Simulation summary

HSE06+D3 gives KLuZnS3 (potassium lutetium zinc sulfide) (Cmcm) a calculated lowest direct bandgap of 3.74 eV and a density of 4.61 g/cm3. r²SCAN predicts that CaSiF6 (calcium silicofluoride) (R-3) has a density of 2.80 g/cm3, an energy above the convex hull of competing phases of -65 meV per atom and an atomisation energy per atom of 5.27 eV/atom. As measured, CaSiF6 (phase not stated) has a density of 2.662 g/cm³ (290.7 K). HSE gives CuCs2HCl6 (P42/mnm) a calculated band gap of 1.92 eV. r2SCAN, from the Fermi surface gives Cs2Nb3Sn5Br (P-3m1) an average Drude plasma frequency of 3.00 eV. r²SCAN predicts that VTlO2F2 (Pbcm) has a calculated band gap of 1.96 eV. r2SCAN+rVV10 predicts that SrO2 (strontium dioxide) (Pnma) has a formation energy from the elements of -2.14 eV/atom. When SrO2 (tetragonal, I4/mmm) is measured, the formation enthalpy is -633.5 kJ/mol (298 K). r2SCAN+U gives CoLi2O2F (P-3m1) a cell volume per atom of 7.9 A^3/atom. HSE gives Li3ThC3N9 (R-3m) a calculated lowest direct bandgap of 4.94 eV.